Calculated properties

With r²SCAN, we obtain for vanadium impurity at the CSL Σ7 (213̄0)[0001] symmetric tilt boundary in close-packed hexagonal ruthenium (Ru substitutional site, 1.1 Å off the boundary plane, 1 solute/0.61 nm²) (remark: this method missed its lab check) a solute segregation energy, referenced to a substitutional site in bulk Ru (negative values favour segregation) of -0.14 eV.